Simulation summary

crystal; space group; system; functional; remark; result
Cd₂HgSSeTe; C2; -; r²SCAN; -; "density 6.158 g/cm³; mean distance to the nearest neighbour 2.646 Å; lattice constant a 6.221 Å; lattice constant b 18.48 Å; lattice constant c 6.231 Å; β of the conventional cell 90.05 °"
HfZr3O; R-3m; F substituting for O, 1 in 7; HSE06; -; substitution energy 2.03 eV
Mn2Pd6Ag; C2/m; (100) surface, 8.2 Å film; r²SCAN; not the ground state; "mean distance to the nearest neighbour 2.659 Å; distance between the film's outermost nuclei 6.723 Å; shortest distance between two atoms 2.624 Å"
Y₄Ru₃Ni; I4/mmm; (100) surface, t_film = 4.7 Å; HSE06; -; density of states within about 0.2 eV of the Fermi level 0.698 states/eV per atom